Task: estimate the r2SCAN result for RbNaSiF₆ (space group F-43m).
Answer: centre of the filled Rb p states -6.32 eV and height of the F p band's lower edge above the Rb p band's upper edge 0.84 eV